When a monoclinic NiMnO3(001) slab in No. 12 is calculated with the study of adsorption in HSE06+D4 (starting from r2SCAN's structures), the ΔE_ads(OH) at the HSE06-D4 level is 0.64 eV.

When AgAu2In3O6 in C2/m is calculated with r2SCAN+rVV10, the cell volume per atom is 14.6 Å3/atom.

We ran DFT-r2SCAN on monoclinic Na2LiYIn2S6 in No. 12 and found that its cell volume per atom is 20.9 Å3/atom.

When orthorhombic BaLu2O4 in No. 62 is calculated with DFT-r2SCAN, the theoretical band gap is 3.54 eV.

We ran HISS on monoclinic NaAgSi2O3Se2 in No. 3 and found that its theoretical electronic band gap at the HISS level is 3.41 eV and its theoretical Eg^dir − Eg (HISS) is 0.00 eV.

When a tetragonal Rh2Cu2Zn2Ge(110) slab in No. 139 is calculated with DFT-r2SCAN, the Ead (intact H2, r2SCAN) is -0.47 eV.

When 2H-Ge is calculated with DFT-r2SCAN, the shear modulus G is 55 GPa and the Young modulus is 132 GPa. In experiments on Ge (Fd-3m), the shear modulus is 56.4 GPa (treated as isotropic solid) and the Young's modulus is 132 GPa.

We ran DFT-r2SCAN on orthorhombic NaAuIn3Bi in No. 63 and found that its volumetric mass density is 8.26 g cm⁻³, its formation energy with respect to competing phases is 72 meV atom⁻¹, its atomization energy per atom is 2.57 eV atom⁻¹ and its electronic DOS g(EF) is 0.39 per eV per atom.

We ran DFT-r2SCAN on C14 MgCo2 in No. 194 and found that its cell volume per atom is 13.2 Å3/atom.

When MgTa2N3 in P63/mcm is calculated with DFT-r2SCAN, the bulk modulus K is 295 GPa.

We ran r2SCAN+rVV10 on Cu11Mg4Sn4SbPo4Te16 in I-42m and found that its magnetization M is 0.00 Bohr magnetons per atom.

We ran DFT-r2SCAN on trigonal Hf6BiN2 in No. 162 and found that its cell volume per atom is 19.1 Å3/atom.

We ran DFT-r2SCAN on a cubic WCo2Be(331) slab in No. 225 and found that its surface energy σ is 3.21 J/m².

When Au2Al3Bi in R-3m is calculated with DFT-r2SCAN, the magnetization M is 0.00 Bohr magnetons per atom.

When orthorhombic Si8O17 in No. 25 is calculated with DFT-HSE06, the theoretical lowest direct bandgap is 3.20 eV.

When monoclinic Fe2Pt5 in No. 15 is calculated with DFT-r2SCAN, the theoretical band gap is 0.00 eV.

We ran DFT-r2SCAN on the (20-21) surface of TaNbN2 in P-6m2 and found that its surface energy σ is 2.51 J/m².

When tetragonal La4AlBiTe2 in No. 123 is calculated with DFT-r2SCAN, the heat of formation is -1.31 eV atom⁻¹.

We ran DFT-r2SCAN on monoclinic Rb3SrIO6 in No. 15 and found that its equilibrium crystal shape (ECS) elongation is 1.36, its flatness of the equilibrium crystal shape is 1.44, its percentage of total facet area from the dominant form in the equilibrium morphology is 37 %, its average surface energy γ_avg of the Wulff particle is 0.43 J/m², its energy of formation for a particle 5 nanometres in size is -1.490 eV atom⁻¹ and its equilibrium morphology sphericity is 0.86.

When WMoRe2 in Fm-3m is calculated with DFT (LDA), the magnetization M is 0.00 Bohr magnetons per atom.

When a neutral vacant O site (Va_O) in tetragonal Y2Zn6Th2O6S7 in No. 115 is calculated with DFT-r2SCAN, the change in net magnetic moment per vacancy is 0.00 μ_B.

When tetragonal Zr2Ge in No. 140 is calculated with DFT-r2SCAN, the cell volume per atom is 20.0 Å3/atom.

When rhombohedral WPtAg in No. 166 is calculated with DFT-r2SCAN, the magnetization M is 0.00 Bohr magnetons per atom.

When monoclinic WPt3 in No. 8 is calculated with DFT-r2SCAN, the heat of formation is -0.29 eV atom⁻¹.